crystal & symmetry & case & functional & remark & ω$_{max}$(Γ) [cm^-1] & experimental value \\
\hline
monoclinic Cu$_{2}$P$_{2}$S$_{7}$ & C2/m & - & MACE-MPA-0 (machine-learned potential) & doubtful: it relaxed to a cell whose proportions differ from the given one's by over 8%; without LO-TO splitting & 427 & - \\
cubic ScIn$_{3}$N$_{4}$ & Pm$\bar{3}$m & uniaxially strained by -2.4% along [111] & GGA-PBE & without LO-TO splitting & 485 & - \\
rhombohedral Ge$_{3}$Si & R3m & (11$\bar{2}$0) plane strained biaxially by +2.4%, remaining dimensions unchanged & GGA-PBE & without LO-TO splitting & 363 & - \\
δ-WN & - & uniaxially strained by +1.2% along [1$\bar{1}$00] & GGA-PBE & without LO-TO splitting & 459 & - \\
orthorhombic SiGe$_{7}$ & Amm2 & +2% strain along the [010] axis, no transverse cell relaxation & Tersoff (force field) & without LO-TO splitting & 408 & - \\
CuAu-I ordered InGaAs2 & P-4m2 & +3% uniaxial strain along [110] & PET-OMat-S (machine-learned potential) & without LO-TO splitting & 224 & - \\
Nb7MoN8 & Pmm2 & - & MACE-MPA-0 (machine-learned potential) & without LO-TO splitting & 597 & - \\
NbSe$_{2}$ & - & isolated sheet, isotropic in-plane strain of -0.75% & GGA-PBE & without LO-TO splitting & 290 & - \\
cubic perovskite PbTiO$_{3}$ & - & - & GGA-PBE & without LO-TO splitting & 464 & PbTiO3 (tetragonal, P4mm): highest zone-centre phonon 794 cm⁻¹ (single crystal, A1(LO3) mode, Raman) \\
Mg2TiSnO6 & R3 & - & MACE-MPA-0 (machine-learned potential) & without LO-TO splitting & 661 & - \\
rhombohedral RhPt & R$\bar{3}$m & (0001) in-plane biaxial strain of +1.6% & PET-MAD-S 1.6 (machine-learned potential) & without LO-TO splitting & 227 & - \\
monoclinic Pb$_{5}$CdTe$_{6}$ & C2/m & - & PET-MAD-S 1.6 (machine-learned potential) & without LO-TO splitting & 113 & - \\
sinoite (Si$_{2}$N$_{2}$O) & - & (010) in-plane biaxial strain of +3.6% & GGA-PBEsol & without LO-TO splitting & 991 & - \\
trigonal InGa$_{2}$Sb$_{3}$ & P3m1 & - & PET-OMAD-S (machine-learned potential) & without LO-TO splitting & 207 & - \\
TiMoRe2 & Fm-3m & -3% biaxial strain in the (110) plane & GGA-PBE & without LO-TO splitting & 310 & - \\
cubic ZrTiIr$_{4}$ & F$\bar{4}$3m & - & PET-OMAD-S (machine-learned potential) & without LO-TO splitting & 280 & - \\